Computed values

Q: What does Hartree-Fock give for LuYLi₆As₄ (C2/m, no. 12)?
A: The mean atomic volume is 18.8 Å3/atom.

Q: What does DFT-PBEsol give for CsNbO3 (P4mm)?
A: The bulk elastic modulus is 69 GPa.

Task: estimate the DFT-r2SCAN result for YSi₂TaO₈ (I4̄, no. 82) (remark: without LO-TO splitting).
Answer: maximum zone-center phonon frequency (no LO-TO splitting) 881 cm^-1

Task: estimate the DFT-PBEsol result for TaNb3Ni4Ga4 (P-43m).
Answer: heat of formation -0.39 eV per atom

Q: What does PET-MAD-S 1.6 (machine-learned potential) give for Hf2LiGa (Fm-3m)?
A: The mean atomic volume is 17.8 Å3/atom.

Q: What does AM05 give for PbPd₂Mn (Fm3̄m, no. 225) ((001) biaxial strain, ε = +2.4%)?
A: The total magnetic moment per atom is 1.04 Bohr magnetons per atom.

Q: What does PBEsol+D3 give for SrRb₂O₂ (P3̄m1, no. 164) (remark: doubtful: it relaxed to a cell whose proportions differ from the given one's by over 8%)?
A: The heat of formation is -1.90 eV per atom.

Q: What does SCAN+rVV10 give for TiTaCr4 (F-43m) (+2% biaxial strain in the (110) plane)?
A: The mean atomic volume is 13.4 Å3/atom.

Task: estimate the PET-OMAD-S (machine-learned potential) result for AlIn₄N₂As₃ (R3m, no. 160).
Answer: lowest zone-center optical phonon frequency (negative if imaginary) 25.16 cm^-1

Q: What does BEEF-vdW give for RbIBr2 (P63/mmc) (remark: doubtful: it relaxed to a cell whose proportions differ from the given one's by over 8%)?
A: The heat of formation is -1.16 eV per atom.

Task: estimate the PBEsol+D3 result for potassium lanthanum sulfide (R3̄m, no. 166) (ε_[11̄00] = +3%, uniaxial).
Answer: total energy per atom referenced to zero strain 5.364 meV atom⁻¹ and uniaxial stress (tension positive) 2.078 GPa

Q: What does DFT-r2SCAN give for In₃BN₄ (P4̄3m, no. 215) (at 9 GPa)?
A: The mean atomic volume is 11.9 Å3/atom.